Calculated properties

Task: estimate the r²SCAN+rVV10 result for intermetallic NaSrBi2 (space group P4/mmm, no. 123).
Answer: heat of formation -0.69 eV per atom

Task: estimate the r²SCAN+rVV10 result for ScZr3 (space group P63/mmc).
Answer: heat of formation -0.01 eV per atom

Q: What does DFT-HSE06 give for Cd4BeSe5 (space group I-4)?
A: The heat of formation is -0.77 eV per atom.

Task: estimate the DFT-r2SCAN result for the cesium magnesium tin phosphide Cs2Mg3SnP4 (space group Cm, no. 8).
Answer: heat of formation -0.66 eV per atom

Task: estimate the DFT-r2SCAN result for the scandium telluride Sc5Te2 (space group P-1, no. 2) (spin-paired calculation).
Answer: heat of formation -0.68 eV per atom

Task: estimate the DFT-r2SCAN result for SrLaMgSbO6 (space group Pc, no. 7).
Answer: heat of formation -2.86 eV per atom

Q: What does DFT-r2SCAN give for intermetallic Ru3Ir5 (space group I-4m2, no. 119)?
A: The heat of formation is -0.05 eV per atom.

Task: estimate the DFT-r2SCAN result for SrPt2Bi2 (space group P21/m).
Answer: heat of formation -0.63 eV per atom